DFT results

crystal, symmetry, measured, functional, net magnetization [μB per atom]
trigonal Fe2Al, P-3m1, -, r²SCAN, 1.6
cubic Ti6RhAu, Pm-3, -, r²SCAN, 0.1
tetragonal Ti4WCo5, P4/mmm, -, r²SCAN, 0.6
tetragonal Sr2Ti2SbAsOF2, I4mm, -, r²SCAN, 0.0
Sr2FeSbO6, P21/c, -, r2SCAN+U, 0.0
hexagonal Mn2Sn, P6_3/mmc, saturation moment per atom 0.9 μB, r²SCAN, 0.0
RbTl2PuF6, P21/c, -, r²SCAN, 0.5
NiMn2Ti3(PO4)6, R3, -, r2SCAN+U, 0.3